1. bare GaAs(110) surface, surface Ga atom (bonded to 3 As, and to N of the adsorbate; 0.3 Å below the adsorbate-free surface's top heavy atom; one of 2 alike) beside intact adsorbed Hf(NMe2)4, θ = 0.74 nm⁻²: PBEsol ΔSCF on r²SCAN+rVV10 geometries (remark: its lab check passed, but had no case like this) Ga 2p3/2 relative binding energy (substrate line set to zero) -0.01 eV